Calculated properties

C11H10CrO3 (P21/m) / r²SCAN+rVV10 / electron effective mass m* 2.80 m_e